First-principles data

hybrid DFT (HSE06) predicts that Sr4Ru2CoNiSi4 [Aem2] (remark: doubtful: it includes the strain energy of another functional's geometry) has a ΔE relative to the I-42m configuration of 14.51 meV per atom. vdW-DF2 predicts that Rb2CsNbO4 [I-4, No. 82] (remark: doubtful: it includes the strain energy of another functional's geometry) has a ΔE relative to the I-42m configuration of 21.24 meV per atom. hybrid DFT (HSE06) predicts that Mg2AgAlS4 [I-4, No. 82] has a ΔE relative to the I-42m configuration of 15.37 meV per atom. PET-OMat-S+D3(BJ) (machine-learned potential) gives Hg4SSeTe2 [C2] a ΔE relative to the I-42m configuration of -8.227 meV per atom.